First-principles data

Ga2AlAs3 [P-4m2]; PBE+D3(BJ); reciprocal of the direction-averaged inverse hole effective mass: 0.128 m0